DFT results

Within HISS+SOC, the (100) surface of BaMgS2 (Pnma) (10.7 Å film) is found to have a calculated bandgap energy of 2.81 eV.